Task: estimate the LDA result for monoclinic In2CuNi in P2/m.
Answer: lowest ω_opt(Γ) (< 0 if imaginary) 53.65 1/cm